First-principles data

According to PBEsol, an atomically thin sheet of NbWSe3S (+0.8% in-plane biaxial strain) has an average nearest-neighbor distance of 2.484 Å, a thickness between the outermost atoms of 3.378 Å, a shortest S nearest-neighbour distance of 2.408 Å and a maximum first-shell S–neighbour separation r_max of 2.456 Å.
At the PBE level, Ni6InAs (space group P4/mmm) (-1.5% biaxial strain in the (001) plane, other dimensions held) shows an average nearest-neighbor distance of 2.509 Å, a shortest In nearest-neighbour distance of 2.557 Å and a maximum first-shell In–neighbour separation r_max of 2.650 Å.
At the PBEsol level, Ag2Sc2TeSe3 (space group Fmm2, no. 42) (in the Ag2In2TeSe3 lattice) shows an average nearest-neighbor distance of 2.614 Å and an average Sc-site bond length (4 nearest neighbors) of 2.628 Å.
According to PBEsol, an atomically thin sheet of Ti2Sn2S7Se (εxx = +3.2%, other strain components zero, x ∥ shortest lattice vector) has an average nearest-neighbor distance of 2.467 Å, a thickness between the outermost atoms of 2.999 Å, a shortest Ti nearest-neighbour distance of 2.369 Å and a maximum first-shell Ti–neighbour separation r_max of 2.641 Å.
At the PBEsol level, Hf2TiNb4N7 (space group Imm2, no. 44) (+3.38% [100]/[001] shear strain) shows an average nearest-neighbor distance of 2.140 Å, a shortest Hf nearest-neighbour distance of 2.142 Å and a maximum first-shell Hf–neighbour separation r_max of 2.217 Å.
According to PBEsol, MgCdTi4O8 (space group F-43m, no. 216) (in the MgNiTi4O8 lattice) has an average nearest-neighbor distance of 1.972 Å and an average Cd-site bond length (4 nearest neighbors) of 2.067 Å.
At the r2SCAN level, In2AlSb3 (space group I-4m2, no. 119) (+1% biaxial strain parallel to (001), zero out-of-plane strain) shows an average nearest-neighbor distance of 2.782 Å, a shortest Al nearest-neighbour distance of 2.726 Å and a maximum first-shell Al–neighbour separation r_max of 2.726 Å.
At the PBEsol level, LuAgNb4O12 (space group P-1, no. 2) (in the LuAgV4O12 lattice) shows an average nearest-neighbor distance of 1.862 Å and an average Nb-site bond length (5 nearest neighbors) of 1.934 Å.
According to PBE, PdAg2Cu3Sn2 (space group Pm, no. 6) (+1.5% [010]/[001] shear strain) has an average nearest-neighbor distance of 2.755 Å, a shortest Pd nearest-neighbour distance of 2.767 Å and a maximum first-shell Pd–neighbour separation r_max of 3.039 Å.
At the PBE level, Ti2ZrMoSi4 (space group Pm, no. 6) (-3% [001] uniaxial strain, lateral dimensions fixed) shows an average nearest-neighbor distance of 2.490 Å, a shortest Zr nearest-neighbour distance of 2.608 Å and a maximum first-shell Zr–neighbour separation r_max of 2.804 Å.
According to PBE, Cs2Ba2Cl3I3 (space group Pmmm, no. 47) (in the Cs2Pb2Cl3I3 lattice) has an average nearest-neighbor distance of 3.234 Å and an average Ba-site bond length (6 nearest neighbors) of 3.052 Å.
At the PBEsol level, ZrNiSi2 (space group Pmn21, no. 31) (+1% biaxial strain parallel to (001), zero out-of-plane strain) shows an average nearest-neighbor distance of 2.459 Å, a shortest Zr nearest-neighbour distance of 2.698 Å and a maximum first-shell Zr–neighbour separation r_max of 3.406 Å.
At the r2SCAN level, Ga2AlAs2Sb (space group P3m1) (+1.5% uniaxial strain along [11-20], other dimensions held) shows an average nearest-neighbor distance of 2.492 Å, a shortest Ga nearest-neighbour distance of 2.454 Å and a maximum first-shell Ga–neighbour separation r_max of 2.593 Å.
According to PBE, MgMnSe2 (space group Cm, no. 8) (in the MgMnS2 lattice) has an average nearest-neighbor distance of 2.597 Å and an average Se-site bond length (6 nearest neighbors) of 2.624 Å.
According to PBE, CdS (space group P63mc) (+2.4% shear strain between [11-20] and [1-100]) has an average nearest-neighbor distance of 2.566 Å, a shortest Cd nearest-neighbour distance of 2.566 Å and a maximum first-shell Cd–neighbour separation r_max of 2.573 Å.
At the r2SCAN+D3(BJ) level, Hf3Zr2S3Se7 (space group P3m1, no. 156) (+1.5% biaxial strain parallel to (0001), zero out-of-plane strain) shows an average nearest-neighbor distance of 2.647 Å, a shortest Hf nearest-neighbour distance of 2.563 Å and a maximum first-shell Hf–neighbour separation r_max of 2.689 Å.
At the PBEsol level, Hf2CN (space group R-3m, no. 166) (-3% biaxial strain parallel to (0001), zero out-of-plane strain) shows an average nearest-neighbor distance of 2.226 Å, a shortest N nearest-neighbour distance of 2.240 Å and a maximum first-shell N–neighbour separation r_max of 2.240 Å.
At the PBEsol level, EuScMn4P4 (space group P2/m) (+2.4% uniaxial strain along [010], other dimensions held) shows an average nearest-neighbor distance of 2.342 Å, a shortest P nearest-neighbour distance of 2.227 Å and a maximum first-shell P–neighbour separation r_max of 2.313 Å.
At the PBE level, B2 AuZn (space group Pm-3m, no. 221) (+3% [001]/[110] shear strain) shows an average nearest-neighbor distance of 2.721 Å, a shortest Au nearest-neighbour distance of 2.721 Å and a maximum first-shell Au–neighbour separation r_max of 2.799 Å.
At the PBE level, Hf3ZrTi2N6 (space group Pm, no. 6) (+1.5% biaxial strain parallel to (001), zero out-of-plane strain) shows an average nearest-neighbor distance of 2.217 Å, a shortest Ti nearest-neighbour distance of 2.187 Å and a maximum first-shell Ti–neighbour separation r_max of 2.301 Å.
According to PBEsol, WTeO6 (space group P4mm, no. 99) (remark: doubtful) has an average nearest-neighbor distance of 1.892 Å.
At the PBEsol level, NbNiAl2 (space group I-4m2, no. 119) (+4.5% [110]/[001] shear strain) shows an average nearest-neighbor distance of 2.658 Å, a shortest Ni nearest-neighbour distance of 2.660 Å and a maximum first-shell Ni–neighbour separation r_max of 2.824 Å.
According to PBEsol, Cd2SnGeO6 (space group R3) (on the lattice of Zn2SnGeO6) has an average nearest-neighbor distance of 1.923 Å and an average Cd-site bond length (3 nearest neighbors) of 2.103 Å.
At the PBEsol level, CdIn2Se4 (space group I-42m, no. 121) (+2.4% biaxial strain parallel to (001), zero out-of-plane strain) shows an average nearest-neighbor distance of 2.633 Å, a shortest In nearest-neighbour distance of 2.628 Å and a maximum first-shell In–neighbour separation r_max of 2.628 Å.